Computed values

Nd5As4O12Cl3 (P2/c, monoclinic) by DFT-HSE06 (remark: 4f levels left out) -> calculated electronic band gap 4.99 eV
Y4Fe2In5 (P2/m, monoclinic) by DFT-r2SCAN -> calculated electronic band gap 0.00 eV